Calculated properties

monoclinic Ta₅Nb₂MoC₈ in #12 / LDA / electronic density of states near the Fermi level (within about 0.4 eV) 0.340 states/eV per atom
monoclinic Ag₂Al in #8, neutral Al vacancy (site 1 of 2), 36-atom host supercell / HSE06 / electronic density of states near the Fermi level (within about 0.4 eV) 0.246 states/eV per atom
Nb₂CuC MAX phase / SOGGA / electronic density of states near the Fermi level (within about 0.4 eV) 0.674 states/eV per atom
cubic HfNiCuIn in #216, Ti-for-Hf substitution, site fraction 1/8 / PBEsol / electronic density of states near the Fermi level (within about 0.4 eV) 0.438 states/eV per atom
tetragonal SrMg₂SnSi in #107, Ge-for-Sn substitution, site fraction 1/5 / HSE06 / electronic density of states near the Fermi level (within about 0.4 eV) 0.244 states/eV per atom
orthorhombic Sr₂Pt₅Ag₅ in #47, Li-for-Ag substitution (12-fold site), site fraction 1/10 / SOGGA / electronic density of states near the Fermi level (within about 0.4 eV) 0.391 states/eV per atom
hexagonal CaCuAs in #187 / TASK / electronic density of states near the Fermi level (within about 0.4 eV) 0.161 states/eV per atom
rhombohedral Ag₃GaBi₃S₈ in #166, neutral interstitial Ag, 30-atom host supercell / HSEsol / electronic density of states near the Fermi level (within about 0.4 eV) 0.187 states/eV per atom
monoclinic Hf₄RhPd₃ in #6, Ag-for-Pd substitution (site 2 of 3), site fraction 1/12 / r²SCAN / electronic density of states near the Fermi level (within about 0.4 eV) 0.722 states/eV per atom
B2 RhAl, Ti-for-Al substitution, site fraction 1/16 / PBEsol / electronic density of states near the Fermi level (within about 0.4 eV) 0.391 states/eV per atom
tetragonal PdAu₁₂Ag₃ in #123, neutral Ag on the Au site (site 4 of 5), 32-atom host supercell / SCAN / electronic density of states near the Fermi level (within about 0.4 eV) 0.302 states/eV per atom
monoclinic La₄PtSeS₂ in #10, P-for-S substitution (site 1 of 2), site fraction 1/8 / HSE06 / electronic density of states near the Fermi level (within about 0.4 eV) 0.509 states/eV per atom
cubic Ti₃Ge in #223, Zn-for-Ge substitution, site fraction 1/8 / HSEsol / electronic density of states near the Fermi level (within about 0.4 eV) 0.965 states/eV per atom
tetragonal LaScPd₂ in #123, neutral La vacancy, 32-atom host supercell / PBEsol / electronic density of states near the Fermi level (within about 0.4 eV) 0.748 states/eV per atom
SrLa2Ag2Al7 in C2/m, Pb substituting for Ag, 1 in 6 / PBEsol / electronic density of states near the Fermi level (within about 0.4 eV) 0.393 states/eV per atom
cubic FeNbF₆ in #225 / PBEsol / electronic density of states near the Fermi level (within about 0.4 eV) 0.566 states/eV per atom / spin polarisation near the Fermi level -98.69 % / largest atomic spin magnetic moment 3.456 Bohr magnetons